crystal; system; functional; remark; Ni 2p3/2 BE shift from the substrate signal [eV]
clean NiSi(010) (Pnma setting, b the shortest axis); "surface Ni atom (bonded to 4 Si, and to 2 C of the adsorbate; 0.2 Å above the adsorbate-free surface's top heavy atom) beside intact adsorbed acetylacetone (enol), surface concentration Γ = 0.89 nm⁻²"; RPBE ΔSCF on r2SCAN+rVV10 geometries; "its lab check passed, but had no case like this; the thin slab distorts; the surface is metastable, as it has a lower form"; -0.68